| Crystal | Space group | Case | Functional | Remark | Result |
|---|---|---|---|---|---|
| CSiO4 | Imm2 | at 7.5 GPa | PBE | - | electron effective mass 0.67 m_e |
| CoPdO2 delafossite | - | - | PET-OMat-S (machine-learned potential) | - | volume 10.5 Å³/atom |
| MoTiHfS6 | - | free-standing 2D crystal, keeping the HfSnMoS6 lattice | HSE06 | - | calculated band gap 0.00 eV |
| monoclinic AlGaInN3 | Cm | - | PBEsol | - | volume 12.3 Å³/atom |
| RbAlF4 | Pmmn | - | HSE06@PBE | - | calculated smallest direct gap 9.605 eV |
| hexagonal ZnMgO2 | P-6m2 | - | PET-OMAD-S (machine-learned potential) | - | volume 11.2 Å³/atom |
| tetragonal TaHfC2 | P4/mmm | - | PBEsol | - | bulk modulus 299 GPa |
| tetragonal PdBaF4 | I4/mcm | under biaxial strain of -1.5% in the (110) plane | PET-OMat-S (machine-learned potential) | - | energy relative to the unstrained cell 2.076 meV/atom; mean in-plane stress, positive in tension -1.262 GPa |
| cubic Zn4Te3Se | P-43m | - | PBE | - | hole mass (harmonic mean over directions) 0.196 m_e |
| orthorhombic Ga2In2P3As | Pmm2 | - | LDA | - | formation energy -0.27 eV/atom |
| demicheleite-(Cl) (BiSCl) | Pnma | +3% biaxial strain in the (001) plane, other dimensions held | PBE+D3(BJ) | - | energy relative to the unstrained cell 7.948 meV/atom; mean in-plane stress, positive in tension 1.630 GPa |
| Fe2CoAu | P4/mmm | - | PBEsol | doubtful: it includes the strain energy of another functional's geometry | formation energy 0.15 eV/atom |